First-principles data

With r2SCAN+rVV10, we obtain for Sb2Sr4Te (space group #122) a volume per atom of 35.1 Å³/atom. Calculations on MgBe4Se5 (space group I-4) (temperature: 300) with r2SCAN yield a r2SCAN Boltzmann-transport lattice thermal conductivity κl along the best-conducting direction at 300 K of 28.44 W/(m K), an average LTC at 300 K excluding isotope scattering, from r2SCAN Boltzmann transport calculations of 33.97 W/(m K), a r2SCAN BTE 4ph share of heat-carrying phonon scattering at T = 300 K of 5.6 %, a κ-weighted median phonon MFP (r2SCAN, BTE, 300 K) of 179.9 nm, a κ_lat along the a axis at 300 K from the phonon Boltzmann equation in r2SCAN of 28.12 W/(m K) and a κ_lat,b (300 K, BTE, r2SCAN) of 28.12 W/(m K). Calculations on O6Pt2Rh3 (space group #164) with r2SCAN+D4 yield a B0 of 126 GPa. With r2SCAN with independent particles and HSE06's gap, at long wavelengths, we obtain for LaMgN4NbZn (space group #144) a long-wavelength birefringence in the independent-particle approximation of 0.007 and an index of refraction n(λ → ∞) at the independent-particle level of 2.51.